First-principles data

| Formula | Symmetry | System | Method | Theoretical bandgap energy [eV] | lab value |
|---|---|---|---|---|---|
| ZrTa3Ga2 | Fmm2 | - | optB88-vdW | 0.00 | - |
| As2Se3 | R-3m | +1.2% (0001) biaxial strain | HSE06+D3 | 0.74 | unstrained As2Se3 (amorphous): optical gap = 1.73 eV (optical absorption and reflectivity) |